Computed values

Compound  Case  Theory  Remark  Result
bare Ir(111)  Al atom (bonded to O and 2 C, and to 2 Ir of the surface) of intact adsorbed AlMe2(OiPr), coverage 0.98 per nm²  RPBE ΔSCF on r2SCAN+rVV10 geometries  not checked against measurements; partly dissociated, with a bond stretched by over 18%  core-level Al 2p3/2 binding-energy shift (relative to Al bonded to O and 2 C in gaseous AlMe2(OiPr), after adding the adsorbate-free surface's work function) -1.07 eV
bare α-Al2O3(0001)  surface Al atom (bonded to 5 O; 1.6 Å below the adsorbate-free surface's top heavy atom) beside reacted NbCl5 (split into Cl4Nb (on Al and O) and Cl (on Al)), coverage 0.73 per nm²  PBEsol ΔSCF on r2SCAN+rVV10 geometries  its lab check passed, but had no case like this; other products may be lower  E_B(Al 2p3/2) − E_B(substrate Al 2p3/2) 0.62 eV